Hf3Zr3NiSb2 [P31m], neutral Zr-on-Hf antisite, 27-atom cell, from the pure elements; MS-B86bl (remark: doubtful: it includes the strain energy of another functional's geometry); defect formation energy -0.03 eV
ScRhCu₄ [F-43m, No. 216], neutral Rh(Cu) defect, pure-element reservoirs, 24-atom supercell; MACE-MPA-0 (machine-learned potential); defect formation energy 0.09 eV
CsCaN₃O₆ [R3, No. 146], neutral V(Ca) defect, pure-element reservoirs, 44-atom supercell; DFT-PBEsol; defect formation energy 8.37 eV
ordered SnS₁.₅Te₀.₅ [P1, No. 1], neutral V(Te) defect (site 2 of 2), pure-element reservoirs, 24-atom supercell; MACE-MPA-0 (machine-learned potential) (remark: doubtful: it includes the strain energy of another functional's geometry); defect formation energy 0.37 eV
Ir₂CoAl₄ [R-3m, No. 166], neutral Alᵢ defect, pure-element reservoirs, 28-atom supercell; PET-OMat-S (machine-learned potential); defect formation energy -0.05 eV
Sr₄FeSbO₈ [Cmmm, No. 65], neutral V(O) defect (next to 1 Fe), pure-element reservoirs, 28-atom supercell; DFT-PBEsol (remark: not the ground state); defect formation energy 4.32 eV
WMn2Si [P4/mmm], neutral Mn-on-Si antisite, 32-atom cell, from the pure elements; DFT-r2SCAN; defect formation energy 0.78 eV
TaWIr₆ [P4/mmm, No. 123], neutral Ta(Ir) defect (site 1 of 2), pure-element reservoirs, 32-atom supercell; DFT-PBEsol; defect formation energy 0.29 eV
CaMg₂Cu₄ [I4/mmm, No. 139], neutral V(Cu) defect, pure-element reservoirs, 28-atom supercell; DFT-r2SCAN; defect formation energy 0.60 eV
YPt₂Cu₂ [I4/mmm, No. 139], neutral V(Pt) defect, pure-element reservoirs, 25-atom supercell; r2SCAN+SOC (remark: doubtful: it includes the strain energy of another functional's geometry); defect formation energy 1.68 eV
AuCu2In [I-4m2], neutral In vacancy, 36-atom cell, from the pure elements; PET-OMat-S (machine-learned potential); defect formation energy 1.02 eV
YCu2Sb2S2O4 [I4/mmm], neutral Sb-on-Cu antisite, 44-atom cell, from the pure elements; PET-OMat-S (machine-learned potential) (remark: doubtful: it includes the strain energy of another functional's geometry); defect formation energy 1.29 eV
TlMnAlF6 [P312], neutral Tl interstitial, 27-atom cell, from the pure elements; DFT-r2SCAN; defect formation energy 2.10 eV
ordered Ga₀.₅Al₀.₅As₀.₅Sb₀.₅ [P-4m2, No. 115], neutral Cuᵢ defect, pure-element reservoirs, 32-atom supercell; r2SCAN+rVV10; defect formation energy 1.79 eV
BeZnSeTe [Pmm2, No. 25], neutral Teᵢ defect, pure-element reservoirs, 32-atom supercell; DFT-PBEsol; defect formation energy 2.65 eV
ordered Cd₀.₅Hg₀.₅S₀.₂₅Se₀.₇₅ [Pm, No. 6], neutral V(Cd) defect (next to 1 S and 3 Se), pure-element reservoirs, 32-atom supercell; OFR2 (remark: doubtful: it includes the strain energy of another functional's geometry); defect formation energy 3.27 eV